Simulation summary

crystal & symmetry & case & method & remark & maximum magnetic moment per atomic site [μB] \\
\hline
cubic Rh & No. 225 & freestanding 0.67 nm (110) film, 5 atomic layers thick, top surface covered by an ordered hydrogen overlayer at 9.8 atoms nm⁻² & RPBE on rescaled r2SCAN geometries & functionals differ widely on its moments & 0.00 \\